According to r²SCAN+DMFT at 600 K with a fixed double counting, paramagnetic, with an assumed rate for phonons, tetragonal TiMnGa₂ (space group P4/mmm, No. 123) (double counting: fixed, bands: r2scan, kelvin: 600) has a paramagnet's resistivity at 600 K by DMFT of 122 μΩ cm and a paramagnet's Seebeck coefficient at 600 K by DMFT of -2 μV/K.
According to r²SCAN+DMFT at 600 K with a fixed double counting, paramagnetic, with an assumed rate for phonons, cubic antiperovskite Mn₃CuN has a paramagnet's resistivity at 600 K by DMFT of 224 μΩ cm and a paramagnet's Seebeck coefficient at 600 K by DMFT of -1 μV/K.